Q: What does HISS give for the (100) surface of Ba2HgSbBi (space group Cmc21) (7.4 Å film)?
A: The theoretical direct band gap is 1.303 eV.

In the lab, bulk CdSe (P63mc) shows a band gap of 1.7 eV (bulk).
Task: estimate the HISS result for the (1 0 0) surface plane of CdSe (space group Pmmn) (d_slab = 8.6 Å).
Answer: theoretical direct band gap 2.583 eV

Task: estimate the HSE06 result for ordered Sn0.2Ge0.8 (space group I41/a) (remark: doubtful).
Answer: theoretical direct band gap 0.316 eV

Q: What does HSEsol give for the (11-20) surface plane of PbGaIO6 (space group P312) (d_slab = 5.2 Å)?
A: The theoretical direct band gap is 3.871 eV.